DFT results

formula; symmetry; lab value; method; cohesive energy per atom with spin-orbit coupling (SOC) [eV/atom]
TaCaF7; P21/m; -; r²SCAN; 5.53
IrNaRb3O4; C2/c; -; r²SCAN; 3.72
OsNaCl6; P42/m; -; r²SCAN+rVV10; 3.19
PtY2LiO6; P21/c; -; r²SCAN; 5.70
WO2F2; Cc; -; r²SCAN+rVV10; 5.73
Ca3IrC3N3; P63/m; -; r²SCAN; 5.74
Zn5HfSc2; I4/mmm; -; r²SCAN; 2.96
IrCaLiH6; F-43m; -; r²SCAN; 3.32
Rb4PtO2; R-3m; -; r²SCAN+rVV10; 3.00
IrCa2Li3O6; C2/m; -; r²SCAN; 4.84
IrCoTiSi; F-43m; -; r²SCAN; 5.87
Pt2TiS6; C2/m; -; r²SCAN+rVV10; 4.57
PtN2H8O2Cl2; P21/m; -; r²SCAN+rVV10; 3.52
HfTiMn2Ir2Al2; P-4m2; -; r²SCAN; 5.36
OsNaH2Cl8; C2/m; -; r²SCAN+rVV10; 2.94
K2PtS6H6; P-3; -; r²SCAN+rVV10; 3.17
NbOsRbO6; Cm; -; r²SCAN; 5.56
Ta2LaO5N; P21; -; r²SCAN; 7.25
Mg2Pt3O8; C2/m; -; r²SCAN; 4.56
TaNa4N3; Ibca; -; r²SCAN; 3.90
OsC6N4H8Cl4; P-1; -; r²SCAN+rVV10; 4.46
Os3TiRb2O12; C2; -; r²SCAN; 5.20
PtLiNaF6; P-31c; -; r²SCAN; 3.75
Ir2Rb3H9; P63/mmc; -; r²SCAN; 2.96
Hf5Rb4O12; P-3m1; -; r²SCAN; 6.39
HfMg6S8; Fm-3m; -; r²SCAN; 4.34
HfF4; I41/amd; HfF4 (C2/c): cohesive energy 5.97 eV per atom (heats of formation); r²SCAN; 5.93
C9H13Cl2N3O4PtS; P-1; -; r²SCAN+rVV10; 4.39
TaIrRhO6; P42nm; -; r²SCAN; 5.77
Ta2MnS6; C2/m; -; r²SCAN+rVV10; 5.21
NASICON-type KHf2P3O12; -; -; r²SCAN; 6.17
HfRb2Si3O9; P63/m; -; r²SCAN; 6.22